DFT results

[PBE] Sn3Mg (Pm-3m): bulk modulus = 46 GPa
[r²SCAN+rVV10] K2NaAlAs2 (Ibam): bulk modulus = 27 GPa
[r²SCAN] B2 PdAl (Pm-3m): bulk modulus = 172 GPa
[r²SCAN] CaCdBi2 (I4/mmm): bulk modulus = 37 GPa
[PBE] In3Y2La (P-3m1): bulk modulus = 54 GPa
[r²SCAN] Zn2CaSi2 (I4/mmm): bulk modulus = 77 GPa
[r²SCAN] InLiK2F6 (Fm-3m): bulk modulus = 51 GPa
[r²SCAN] GaNiTi (P-62m), non-spin-polarized: bulk modulus = 162 GPa